First-principles data

## tantalum metal (Ta), (111)-oriented film, thickness ≈ 10 Å, Fe substituted for the outermost Ta
r2SCAN meta-GGA results
magnetic moment: 0.37 μB per atom

## LaYO3 (P3m1)
DFT (PBE) results
volume: 15.2 Å³ per atom

## WMoSe2STe, sheet
r2SCAN meta-GGA results
remark: doubtful
ionization energy: 5.79 eV

## wurtzite cadmium(II) telluride (P6<sub>3</sub>mc, no. 186), (11-20)-oriented surface, 9.2 Å thick layer
DFT (PBEsol) results
ionization energy: 5.41 eV
experiment: CdTe (F-43m): ionisation energy = 5.9 eV (photoemission threshold)